First-principles data

gaseous InH3(NHMe2)⁺ (doublet, in loosely held pieces, cation of: (dimethylamine)trihydridoindium) was studied in ωB97X-D3(BJ), where its shortest indium–hydrogen distance equals 1.742 Å and its indium–nitrogen distance equals 4.383 Å.